{"compound": "orthorhombic SrGe2", "system": "(2 1 0) surface plane", "method": "the study of adsorption in HSE06 (starting from r2SCAN+rVV10's structures)", "HSE06 ΔE_ads(O) [eV]": -0.14, "HSE06 ΔE_ads(S) [eV]": -0.90, "difference in adsorption energies (O minus S) at the HSE06 level [eV]": 0.76}